Relaxed structures from a DFT study of Ta substituting for Ir at the Σ5 (310)[001] symmetric tilt grain boundary in CsCl-type IrAl

They can include metastable forms and reference structures, such as a clean host or a free molecule. Learned potentials proposed many of the starting structures, and made any amorphous part.

A slab (Al78Ir77Ta), relaxed in r2SCAN with the first 24 atoms held:
156
Lattice="8.9808 0 0 0 9.4666 0 0 0 38.58" pbc="T T F"
Al 1.499 7.913 16.852
Al 4.492 7.913 16.852
Al 7.486 7.913 16.852
Al 1.499 1.309 17.515
Al 4.492 1.309 17.515
Al 7.486 1.309 17.515
Ir 0.002 5.98 17.542
Ir 2.995 5.98 17.542
Ir 5.989 5.98 17.542
Al 1.499 4.112 18.808
Al 4.492 4.112 18.808
Al 7.486 4.112 18.808
Ir 0.002 9.014 18.815
Ir 2.995 9.014 18.815
Ir 5.989 9.014 18.815
Al 1.499 1.297 20.113
Al 4.492 1.297 20.113
Al 7.486 1.297 20.113
Ir 0.002 5.979 20.097
Ir 2.995 5.979 20.097
Ir 5.989 5.979 20.097
Al 1.499 7.908 20.777
Al 4.492 7.908 20.777
Al 7.486 7.908 20.777
Al 1.501 5.066 6.49
Al 4.495 5.066 6.49
Al 7.488 5.066 6.49
Ir 0.005 3.241 7.345
Ir 2.999 3.241 7.345
Ir 5.993 3.241 7.345
Al 1.5 1.297 8.037
Al 4.494 1.297 8.037
Al 7.488 1.297 8.037
Ir 0.003 6.147 8.191
Ir 2.997 6.148 8.191
Ir 5.991 6.147 8.191
Al 1.5 4.261 9.109
Al 4.494 4.261 9.109
Al 7.488 4.261 9.109
Ir 0.002 8.995 9.114
Ir 2.995 8.995 9.114
Ir 5.989 8.995 9.114
Al 1.5 7.113 9.977
Al 4.493 7.113 9.977
Al 7.487 7.113 9.977
Ir 0.004 2.337 10.098
Ir 2.997 2.337 10.098
Ir 5.991 2.337 10.098
Al 1.5 0.414 10.931
Al 4.493 0.414 10.931
Al 7.487 0.414 10.931
Ir 0.003 5.187 11.028
Ir 2.997 5.187 11.028
Ir 5.99 5.187 11.028
Al 1.5 3.264 11.929
Al 4.493 3.264 11.929
Al 7.487 3.264 11.929
Ir 0.003 7.99 11.965
Ir 2.996 7.99 11.965
Ir 5.99 7.99 11.965
Ir 0.003 1.347 12.907
Ir 2.996 1.347 12.907
Ir 5.99 1.347 12.907
Al 1.499 6.108 12.904
Al 4.493 6.108 12.904
Al 7.487 6.108 12.904
Ir 0.003 4.191 13.834
Ir 2.996 4.191 13.834
Ir 5.99 4.191 13.834
Al 1.499 8.907 13.83
Al 4.493 8.907 13.83
Al 7.486 8.907 13.83
Al 1.499 2.299 14.801
Al 4.493 2.299 14.8
Al 7.487 2.299 14.801
Ir 0.002 7.036 14.795
Ir 2.996 7.036 14.795
Ir 5.989 7.036 14.795
Ir 0.002 0.339 15.743
Ir 2.996 0.339 15.743
Ir 5.989 0.339 15.744
Al 1.499 5.124 15.733
Al 4.493 5.124 15.733
Al 7.486 5.124 15.734
Ir 0.003 3.208 16.718
Ir 2.997 3.208 16.716
Ir 5.989 3.208 16.716
Ir 0.002 3.203 20.916
Ir 2.994 3.202 20.909
Ir 5.99 3.202 20.908
Ir 0.002 0.33 21.893
Ir 2.995 0.329 21.889
Ir 5.989 0.329 21.889
Al 1.497 5.12 21.896
Al 4.492 5.119 21.893
Al 7.487 5.12 21.895
Al 1.497 2.293 22.814
Al 4.492 2.292 22.811
Al 7.487 2.293 22.813
Ir 0.002 7.027 22.858
Ir 2.994 7.028 22.854
Ir 5.991 7.028 22.853
Ir 0.002 4.189 23.816
Ir 2.994 4.184 23.795
Ir 5.991 4.184 23.794
Al 1.501 8.891 23.803
Al 4.492 8.889 23.802
Al 7.483 8.891 23.803
Ir 0.002 1.344 24.719
Ir 2.995 1.341 24.708
Ir 5.99 1.341 24.708
Al 1.498 6.095 24.737
Al 4.493 6.103 24.72
Al 7.487 6.095 24.737
Al 1.5 3.256 25.681
Al 4.493 3.259 25.672
Al 7.485 3.257 25.68
Ir 0.002 7.982 25.698
Ir 2.996 7.976 25.705
Ir 5.988 7.977 25.704
Al 4.493 0.399 26.636
Ir 3.015 5.16 26.608
Ir 5.97 5.161 26.608
Al 1.497 0.409 26.655
Al 7.489 0.409 26.655
Ir 0.002 5.171 26.665
Ir 3.012 2.321 27.523
Ir 5.974 2.321 27.523
Ir 0.002 2.312 27.553
Al 1.477 7.055 27.648
Al 7.509 7.055 27.648
Al 4.493 7.034 27.699
Al 1.566 4.184 28.475
Al 7.42 4.184 28.474
Ir 0.003 8.928 28.519
Ir 3.001 8.967 28.504
Ir 5.986 8.967 28.503
Al 4.493 4.342 28.632
Al 1.522 1.406 29.479
Al 7.464 1.407 29.479
Al 4.494 1.456 29.467
Ir 2.849 6.175 29.478
Ir 6.137 6.175 29.477
Ta 0.003 5.907 29.895
Ir 0.003 3.405 30.344
Ir 2.981 3.347 30.372
Ir 6.005 3.348 30.373
Al 4.494 7.929 30.552
Al 1.607 8.063 30.624
Al 7.38 8.063 30.623
Ir 0.004 0.457 31.27
Ir 3.05 0.491 31.269
Ir 5.938 0.492 31.269
Al 1.502 2.275 32.081
Al 7.486 2.276 32.082
Al 4.493 2.365 32.106

A slab (Al78Ir77Ta), relaxed in r2SCAN with the first 24 atoms held:
156
Lattice="8.9808 0 0 0 9.4666 0 0 0 38.58" pbc="T T F"
Al 1.499 7.913 16.852
Al 4.492 7.913 16.852
Al 7.486 7.913 16.852
Al 1.499 1.309 17.515
Al 4.492 1.309 17.515
Al 7.486 1.309 17.515
Ir 0.002 5.98 17.542
Ir 2.995 5.98 17.542
Ir 5.989 5.98 17.542
Al 1.499 4.112 18.808
Al 4.492 4.112 18.808
Al 7.486 4.112 18.808
Ir 0.002 9.014 18.815
Ir 2.995 9.014 18.815
Ir 5.989 9.014 18.815
Al 1.499 1.297 20.113
Al 4.492 1.297 20.113
Al 7.486 1.297 20.113
Ir 0.002 5.979 20.097
Ir 2.995 5.979 20.097
Ir 5.989 5.979 20.097
Al 1.499 7.908 20.777
Al 4.492 7.908 20.777
Al 7.486 7.908 20.777
Al 1.501 5.065 6.49
Al 4.495 5.065 6.49
Al 7.489 5.065 6.49
Ir 0.006 3.241 7.345
Ir 2.999 3.241 7.345
Ir 5.993 3.241 7.345
Al 1.5 1.297 8.037
Al 4.494 1.297 8.037
Al 7.488 1.297 8.037
Ir 0.004 6.147 8.191
Ir 2.997 6.147 8.191
Ir 5.991 6.147 8.191
Al 1.501 4.261 9.109
Al 4.494 4.261 9.109
Al 7.488 4.261 9.109
Ir 0.002 8.995 9.115
Ir 2.995 8.995 9.115
Ir 5.989 8.995 9.115
Al 1.5 7.113 9.977
Al 4.493 7.113 9.977
Al 7.487 7.113 9.977
Ir 0.004 2.336 10.098
Ir 2.997 2.336 10.098
Ir 5.991 2.336 10.098
Al 1.5 0.414 10.931
Al 4.493 0.414 10.931
Al 7.487 0.414 10.931
Ir 0.003 5.187 11.028
Ir 2.997 5.187 11.027
Ir 5.99 5.187 11.027
Al 1.5 3.264 11.929
Al 4.493 3.264 11.929
Al 7.487 3.264 11.929
Ir 0.003 7.99 11.965
Ir 2.996 7.99 11.965
Ir 5.99 7.99 11.965
Ir 0.003 1.347 12.907
Ir 2.996 1.346 12.907
Ir 5.99 1.347 12.907
Al 1.499 6.107 12.904
Al 4.493 6.107 12.904
Al 7.487 6.108 12.904
Ir 0.003 4.191 13.834
Ir 2.996 4.191 13.834
Ir 5.99 4.191 13.834
Al 1.499 8.906 13.83
Al 4.493 8.906 13.83
Al 7.486 8.906 13.83
Al 1.499 2.299 14.801
Al 4.493 2.299 14.8
Al 7.486 2.299 14.801
Ir 0.002 7.036 14.795
Ir 2.996 7.035 14.795
Ir 5.989 7.035 14.795
Ir 0.002 0.339 15.743
Ir 2.996 0.338 15.743
Ir 5.989 0.338 15.744
Al 1.499 5.123 15.733
Al 4.493 5.124 15.733
Al 7.486 5.124 15.734
Ir 0.002 3.208 16.717
Ir 2.997 3.208 16.715
Ir 5.989 3.208 16.716
Ir 0.002 3.202 20.908
Ir 2.994 3.202 20.903
Ir 5.991 3.202 20.903
Ir 0.002 0.332 21.894
Ir 2.995 0.329 21.89
Ir 5.99 0.329 21.89
Al 1.498 5.122 21.893
Al 4.492 5.122 21.892
Al 7.486 5.123 21.893
Al 1.499 2.292 22.813
Al 4.493 2.291 22.811
Al 7.486 2.292 22.813
Ir 0.002 7.031 22.858
Ir 2.995 7.032 22.857
Ir 5.99 7.032 22.857
Ir 0.002 4.186 23.794
Ir 2.994 4.187 23.78
Ir 5.992 4.186 23.779
Al 1.496 8.891 23.812
Al 4.493 8.892 23.812
Al 7.489 8.891 23.812
Ir 0.002 1.342 24.719
Ir 2.994 1.342 24.71
Ir 5.991 1.342 24.71
Al 1.496 6.102 24.738
Al 4.493 6.101 24.734
Al 7.489 6.102 24.737
Al 1.502 3.268 25.67
Al 4.493 3.272 25.65
Al 7.484 3.268 25.67
Ir 0.002 7.985 25.737
Ir 2.989 7.987 25.715
Ir 5.996 7.987 25.715
Ir 0.002 5.163 26.628
Ir 2.99 5.152 26.595
Ir 5.995 5.151 26.594
Al 1.479 0.407 26.679
Al 4.493 0.413 26.66
Al 7.507 0.407 26.68
Ir 3.008 2.346 27.506
Ir 5.979 2.345 27.507
Ir 0.003 2.359 27.516
Al 4.493 7.056 27.627
Al 1.489 7.057 27.692
Al 7.497 7.056 27.692
Al 4.493 4.247 28.535
Ir 2.995 8.972 28.529
Ir 5.99 8.972 28.528
Al 1.499 4.297 28.613
Al 7.488 4.297 28.613
Ir 0.003 9.043 28.705
Al 1.565 1.526 29.391
Al 7.422 1.526 29.392
Ir 3.051 6.127 29.444
Ir 5.935 6.126 29.442
Al 4.494 1.371 29.498
Ir 0.003 6.17 29.511
Ir 0.003 3.255 30.384
Ir 3.05 3.292 30.375
Ir 5.938 3.292 30.375
Al 4.493 7.989 30.556
Al 1.673 7.65 30.711
Al 7.312 7.652 30.706
Ta 0.005 0.315 31.303
Ir 2.73 0.432 31.262
Ir 6.255 0.429 31.262
Al 4.494 2.08 32.078
Al 1.551 2.471 32.156
Al 7.438 2.465 32.157

A slab (Al78Ir77Ta), relaxed in r2SCAN with the first 24 atoms held:
156
Lattice="8.9808 0 0 0 9.4666 0 0 0 38.58" pbc="T T F"
Al 1.499 7.913 16.852
Al 4.492 7.913 16.852
Al 7.486 7.913 16.852
Al 1.499 1.309 17.515
Al 4.492 1.309 17.515
Al 7.486 1.309 17.515
Ir 0.002 5.98 17.542
Ir 2.995 5.98 17.542
Ir 5.989 5.98 17.542
Al 1.499 4.112 18.808
Al 4.492 4.112 18.808
Al 7.486 4.112 18.808
Ir 0.002 9.014 18.815
Ir 2.995 9.014 18.815
Ir 5.989 9.014 18.815
Al 1.499 1.297 20.113
Al 4.492 1.297 20.113
Al 7.486 1.297 20.113
Ir 0.002 5.979 20.097
Ir 2.995 5.979 20.097
Ir 5.989 5.979 20.097
Al 1.499 7.908 20.777
Al 4.492 7.908 20.777
Al 7.486 7.908 20.777
Al 1.501 5.066 6.49
Al 4.495 5.066 6.49
Al 7.488 5.066 6.49
Ir 0.006 3.242 7.345
Ir 2.999 3.242 7.345
Ir 5.993 3.242 7.345
Al 1.5 1.297 8.037
Al 4.494 1.297 8.037
Al 7.488 1.297 8.037
Ir 0.003 6.147 8.191
Ir 2.997 6.147 8.191
Ir 5.991 6.147 8.191
Al 1.5 4.261 9.109
Al 4.494 4.261 9.109
Al 7.488 4.261 9.109
Ir 0.002 8.996 9.115
Ir 2.995 8.996 9.115
Ir 5.989 8.996 9.115
Al 1.5 7.114 9.977
Al 4.493 7.114 9.977
Al 7.487 7.114 9.977
Ir 0.004 2.337 10.098
Ir 2.997 2.337 10.098
Ir 5.991 2.337 10.098
Al 1.5 0.414 10.931
Al 4.493 0.414 10.931
Al 7.487 0.414 10.931
Ir 0.003 5.187 11.028
Ir 2.997 5.187 11.027
Ir 5.99 5.187 11.027
Al 1.5 3.264 11.929
Al 4.493 3.264 11.929
Al 7.487 3.264 11.929
Ir 0.003 7.99 11.965
Ir 2.996 7.99 11.964
Ir 5.99 7.99 11.964
Ir 0.003 1.347 12.907
Ir 2.996 1.347 12.907
Ir 5.99 1.347 12.907
Al 1.499 6.108 12.904
Al 4.493 6.108 12.904
Al 7.487 6.108 12.904
Ir 0.003 4.191 13.834
Ir 2.996 4.191 13.833
Ir 5.99 4.191 13.833
Al 1.499 8.907 13.83
Al 4.493 8.907 13.83
Al 7.486 8.907 13.83
Al 1.499 2.3 14.801
Al 4.493 2.299 14.8
Al 7.486 2.3 14.801
Ir 0.002 7.036 14.795
Ir 2.996 7.036 14.795
Ir 5.989 7.036 14.795
Ir 0.002 0.339 15.743
Ir 2.996 0.339 15.743
Ir 5.989 0.339 15.743
Al 1.499 5.124 15.733
Al 4.493 5.124 15.733
Al 7.486 5.124 15.734
Ir 0.003 3.208 16.717
Ir 2.997 3.208 16.715
Ir 5.989 3.208 16.715
Ir 0.002 3.203 20.912
Ir 2.993 3.201 20.905
Ir 5.991 3.201 20.905
Ir 0.002 0.336 21.9
Ir 2.994 0.333 21.896
Ir 5.99 0.333 21.896
Al 1.498 5.119 21.896
Al 4.492 5.117 21.892
Al 7.486 5.119 21.895
Al 1.498 2.294 22.817
Al 4.493 2.294 22.813
Al 7.487 2.294 22.817
Ir 2.994 7.031 22.849
Ir 5.99 7.031 22.849
Ir 0.002 7.03 22.854
Ir 0.002 4.184 23.802
Ir 2.996 4.18 23.788
Ir 5.989 4.18 23.788
Al 1.498 8.892 23.811
Al 4.492 8.893 23.806
Al 7.487 8.892 23.811
Ir 2.995 1.346 24.724
Ir 5.99 1.346 24.725
Ir 0.002 1.353 24.74
Al 1.504 6.101 24.726
Al 4.493 6.104 24.711
Al 7.481 6.101 24.726
Al 4.492 3.249 25.684
Al 1.5 3.255 25.69
Al 7.485 3.255 25.69
Ir 0.002 7.985 25.702
Ir 2.999 7.979 25.701
Ir 5.986 7.979 25.701
Ir 3.016 5.148 26.59
Ir 5.969 5.148 26.59
Ir 0.002 5.178 26.601
Al 1.497 0.421 26.662
Al 4.493 0.402 26.654
Al 7.489 0.421 26.662
Ir 3.012 2.327 27.562
Ir 5.973 2.327 27.562
Ir 0.002 2.367 27.615
Al 1.516 7.039 27.652
Al 4.493 7.023 27.67
Al 7.471 7.039 27.651
Al 1.568 4.277 28.46
Al 7.418 4.276 28.459
Ir 0.003 8.937 28.492
Ir 2.998 8.948 28.503
Ir 5.99 8.949 28.502
Al 4.493 4.254 28.691
Al 1.483 1.373 29.491
Al 4.494 1.413 29.485
Al 7.503 1.375 29.491
Ir 0.004 6.036 29.51
Ir 2.982 6.148 29.487
Ir 6.004 6.148 29.487
Ir 2.82 3.271 30.409
Ir 6.165 3.274 30.41
Ta 0.002 3.753 30.622
Al 1.49 7.901 30.558
Al 4.495 7.878 30.584
Al 7.496 7.9 30.558
Ir 3.015 0.381 31.249
Ir 5.973 0.382 31.247
Ir 0.004 0.396 31.251
Al 4.493 2.237 32.053
Al 1.527 2.083 32.251
Al 7.461 2.083 32.251
